SrAg2In [Pnma, #62] by r²SCAN => incompressibility 51 GPa
CaLaCoNbO6 [Pc], (011) surface by r²SCAN (remark: may be polar) => E_surf 1.18 J/m²
ScTa2Al4 [I4/mmm, #139] by r²SCAN => average volume per atom 17.6 Å³ per atom
MgIn2SnAs4 [I-42m, #121], zinc at an interstitial site (Zn_i) by r2SCAN+rVV10, against HSE06's band edges => deepest defect level measured from the nearest band edge 0.05 eV
MgZrN2 [P3m1] by r²SCAN => mass density 4.70 g/cm^3, energy above the lowest-energy combination of other phases 96 meV/atom, cohesive energy of the solid 5.76 eV/atom
Ca2IrSi [R3m, #160] by r²SCAN => average volume per atom 27.8 Å³ per atom
Cu3In2GaSe6 [C2, #5], chromium-on-copper substitution (CrCu) by the study of a defect (r2SCAN, against HSE06's band edges) => E_form (mid-gap Fermi level, growth conditions favoring the defect) 0.95 eV
Ca7CuV8O16 [C2], (11-1) surface by r²SCAN => E_surf 1.26 J/m²